We ran HSE06 on a neutral oxygen vacancy (site 1 of 5) in zirconium oxide (Zr2O) in P312 (36-atom supercell, Zr-rich conditions) (remark: doubtful: it includes the strain energy of another functional's geometry) and found that its formation energy E_f is -0.40 eV. When TiRhZn intermetallic in P-3m1 is calculated with GGA-PBEsol, the calculated band gap is 0.00 eV. When a barium dopant on a potassium site in KBrF4 (potassium tetrafluorobromate(III)) in I4/mcm (sublattice concentration 1/4) is calculated with HSE06, the substitution energy E_sub is -2.29 eV. We ran r²SCAN on Pt3Ni5GeSi3 in Pm and found that its average DOS within approximately ±0.4 eV of the Fermi level is 0.224 states/eV per atom.